At the B2GP-PLYP-D3(BJ)//ωB97X-D3(BJ) level, Cl⁻ production by DEA to gas-phase ZrF2Cl with ZrF2 as the neutral fragment (remark: not checked against measurements; a ground state's spin is unsure) shows a thermochemical threshold energy at 0 K of 1.89 eV.

According to optB88-vdW//rev-vdW-DF2, Ta(NH)F2(ads) → TaNF2(ads) + H(ads) on ε-TaN(10-11) (N termination) (remark: this method puts whole depositions too far uphill) has a reaction energy (each species adsorbed separately) of -0.82 eV.

At the PBEsol on HSE06 geometries level, an O vacancy (charge +2; 5.8 Å into the amorphous HfO2 from the interface; nearest its centre are O at 2.1 Å, Hf at 2.2 Å and O at 2.4 Å) in a stack of amorphous HfO2 on amorphous InGa3Zn2O8 (remark: atoms' shifts narrowly missed their lab check; one small model of the interface) shows an initial-state O 1s binding-energy shift caused by the defect (mean over 2 atoms 2.7 Å from the defect's centre) of 0.29 eV, an initial-state Hf 4f binding-energy shift caused by the defect (one atom 2.8 Å from the defect's centre) of 0.27 eV, an initial-state O 1s binding-energy shift caused by the defect (one atom 2.8 Å from the defect's centre) of 0.43 eV, an initial-state O 1s binding-energy shift caused by the defect (mean over 2 atoms 3.1 Å from the defect's centre) of 0.30 eV, an initial-state O 1s binding-energy shift caused by the defect (one atom 3.2 Å from the defect's centre) of 0.34 eV and an initial-state O 1s binding-energy shift caused by the defect (one atom 3.7 Å from the defect's centre) of 0.32 eV.

At the ωB97X-D3(BJ) level, gaseous ReO3Me⁺ (doublet, rearranged, cation of: methyltrioxorhenium) shows a Hirshfeld charge on the Re atom of 1.12 e, a Hirshfeld charge on each O atom of -0.15 e, a Hirshfeld spin population on the Re atom of 0.91, a lowest Hirshfeld spin population on one O atom of 0.02 and a highest Hirshfeld spin population on one O atom of 0.04.

At the HSE06 on r2SCAN geometries level, a Zn atom (bonded to 4 O; to 5 O without the defect; 3.46 Å from the defect) at an O vacancy (charge +2; the missing O was bonded to 2 In and 1 Zn; nearest metals In at 2.0 Å, In at 2.1 Å, Zn at 2.8 Å, Zn at 3.5 Å and Ga at 3.6 Å) in InGaZnO4 in the amorphous state (remark: such values missed their lab check; a learned potential made the glass; includes a lasting rearrangement of the glass) shows a quadrupole coupling C_Q of ⁶⁷Zn of -27.9 MHz.

According to DD-RSH-CAM, interstitial tantalum in zinc blende BP (space group F-43m) (remark: a lower state may be missing; spin-orbit coupling matters here, and is left out; less sure for a partly filled d or f shell; this method missed its lab check) has a transition level above valence band (+1/0) of 1.14 eV, a transition level below conduction band (+1/0) of 0.81 eV, a transition level above valence band (0/-1) of 1.54 eV and a transition level below conduction band (0/-1) of 0.41 eV.

At the harmonic transition-state theory on RPBE//rev-vdW-DF2 level, bond scission in adsorbed SiCl2F yielding SiCl2* + F* on the Ni/Si termination of NiSi(010) (Miller indices for b < a < c) shows a log10 of the forward rate constant in s⁻¹ (200 °C) of 8.9, a log10 of the forward rate constant in s⁻¹ (300 °C) of 9.5, a log10 of the forward rate constant in s⁻¹ (400 °C) of 10.0 and a log10 of the backward rate constant in s⁻¹ (300 °C, per site at unit coverages) of 4.4.

According to PBE0-D3(BJ)//ωB97X-D3(BJ), the gas-phase dissociative ionization e⁻ + Ga(OMe)2 → Ga(OMe)⁺ + OCH3 + 2 e⁻ (remark: not checked against measurements) has a thermochemical threshold energy at 0 K of 10.29 eV.

According to optB88-vdW//rev-vdW-DF2, the CCHCHCHCHCC adsorbate on Mo(110) (remark: the same calculation in rev-vdW-DF2 missed its lab check) has a formation energy (against CH4(g) and H2(g)) of 5.48 eV.

According to rev-vdW-DF2//r2SCAN+rVV10, an inhibitor layer of aniline (bound by aniline → C6H6N* + ½ H2) on clean Cu(100) surface (1.01 nm² cell) (remark: r2SCAN+rVV10 missed its lab check on layers' densities and losses) has a reaction energy per added molecule (from 0 to 1 per nm²) of -0.50 eV, a reaction energy per added molecule (from 1 to 2 per nm²) of -0.43 eV, a reaction energy per added molecule (from 2 to 3 per nm²) of -0.54 eV, a reaction energy per added molecule (from 3 to 3.9 per nm²) of -0.55 eV and a reaction energy per added molecule (from 3.9 to 4.9 per nm²) of 0.59 eV.

According to rev-vdW-DF2, the reaction CHCHCHCHCHC* + O* → CCHCHCHCHC* + OH* on Rh(111) (remark: not checked against measurements) has a reaction energy (each species adsorbed separately) of 0.10 eV.

According to rev-vdW-DF2 on r2SCAN+rVV10 geometries, the reaction C=C + HF → C(F)-CH of one molecule with one C=C bond in a-C:H (36 at.% H, C96H54) (at one 1.34 Å bond picked as typical, with the attacked C bonded to 3 C, and the double bond's other C to 1 H and 2 C at angles of 118° and 118° to the bond) (remark: the same calculation in r2SCAN+rVV10 missed its lab check on reaction energies; the glass is a bond-switching model) has a reaction energy (from the free gas and the empty glass, negative if favourable) of 0.17 eV.

At the DD-r2SCAN level, a vacancy of O in cubic Y2O3 (space group Ia-3) (in its lowest form at each charge) (remark: not checked against measurements) shows a transition level above valence band (+2/+1) of 3.65 eV, a pressure coefficient of the transition level's height above the valence band (+2/+1) of -14 meV/GPa and a pressure coefficient of the transition level's depth below the conduction band (+2/+1) of 43 meV/GPa.

According to ωB97X-D3(BJ), gaseous Mg(NH2)(NEt2)⁺ (doublet, cation of: amido(diethylamido)magnesium) has a shortest Mg-N distance (center to ligand) of 1.852 Å, a longest Mg-N distance (center to ligand) of 2.046 Å and a N-Mg-N angle of 180 degrees.

At the r2SCAN+rVV10 level, one Ag adatom on free-standing graphene with an isolated C vacancy at a biaxial tensile strain of 2% (where it lands) (remark: this method missed its lab check) shows a distance from the sheet's mid-plane of 1.52 Å.

At the HSE06 on r2SCAN+rVV10 geometries level, wurtzite AlN with In on 16.7% of the cation sites, with the dopants filling adjacent basal planes in turn (stress-free, Al40In8N48 cell, uniform polarization reversal through the layered hexagonal structure) shows a computed band gap (at the transition state) of 3.66 eV.

At the a collision-limit estimate on ωB97M(2)//PBE0-D3(BJ) level, the gas-phase reaction YCl3(C2H4) → YCl3 + C2H4 (remark: not checked against measurements) shows a log10 of an upper bound on the high-pressure rate constant in s⁻¹ (200 °C) of 8.0, a log10 of an upper bound on the high-pressure rate constant in s⁻¹ (300 °C) of 9.5 and a log10 of an upper bound on the high-pressure rate constant in s⁻¹ (400 °C) of 10.5.

At the optB88-vdW//r2SCAN+rVV10 level, the reaction [C4H12NSi]* + Mo(PhEt)2 → [C4H12NSi]Mo(PhEt)* + PhEt (Mo(PhEt)2 = bis(ethylbenzene)molybdenum) at a full inhibitor layer of bis(dimethylamino)dimethylsilane (bound by SiMe2(NMe2)2 + H* → SiC4H12N* + C2H7N; 1.8 per nm²), less one molecule per cell, on a-Al2O3 slab with 7.2 surface OH per nm² (1.11 nm² cell) (remark: not checked against measurements; one patch of a glass that a learned potential made; the slab has a lower form) shows a reaction energy (from the separated reactants to the separated products) of 1.58 eV.

At the r2SCAN+rVV10 on rev-vdW-DF2 geometries level, an ordered monolayer of the phosphonic acid C18H39O3P (R-PO(OH)2 → RPO3H* + H*, R = octadecyl, H* on a surface anion) on TiO2(101) (anatase, clean surface) (2.58 molecules per nm², 1 per cell) (remark: this kind of calculation missed its lab check; such changes were mostly too negative) shows a change in work function on coating (the step in the vacuum level, with no band bending) of -1.33 eV.

At the TASK level, a three-coordinated Si dangling-bond site (all three neighbours O) near the interface of SiO2 on a Si(110) substrate, interface model 2 (3.5 Å into the amorphous SiO2 from interface 1) (remark: one site in one model; one charge is only metastable; the same calculation in HSE06 missed its lab check) shows a transition level above valence band of Si (0/-1) of 2.11 eV.

At the RPBE on rescaled r2SCAN geometries level, a freestanding 3.13 nm thick membrane with (001) surface orientation, made of MoSi2 (space group I4/mmm) (24 atomic layers, both faces Si-terminated and cut 1.29 Å above the next Mo layer, 300 K, current along [110]) (remark: not checked against measurements) shows a ballistic conductance per width (Fermi level shifted by -0.2 eV) of 8.01 G₀/nm, a ballistic conductance per width (Fermi level shifted by -0.1 eV) of 6.30 G₀/nm, a ballistic conductance per width (Fermi level shifted by +0.1 eV) of 8.14 G₀/nm and a ballistic conductance per width (Fermi level shifted by +0.2 eV) of 9.32 G₀/nm.

At the HSE06 level, Pt on Pd's site in free-standing monolayer PdS2 (pentagonal) (remark: such sites, shapes and spins missed their lab check) shows a net spin moment (charge 0) of 0.0 μB, a distance from the Pt atom to its nearest neighbour, S (charge 0) of 2.30 Å and a Bader charge of the Pt atom (charge 0) of 0.29 e.

At the r2SCAN+rVV10 level, Gd-doped antipolar orthorhombic Pbca ZrO2 with 6.25% Gd on the cation sites and 1.56% charge-compensating O vacancies on the O sites (clamped to the polar phase's (001) plane at -1% biaxial strain, in its own lowest orientation, one quasi-random Zr30Gd2O63 cell) shows a volume per cation site of 33.82 Å³ and a mean in-plane stress (positive if tensile) of -3.1 GPa.

According to ωB97M-V//ωB97X-D3(BJ), the electron-attachment-induced fragmentation of vapor-phase TeO2Br2 into TeO2Br⁻ and neutral Br (remark: not checked against measurements) has a thermochemical threshold energy at 0 K of -2.83 eV.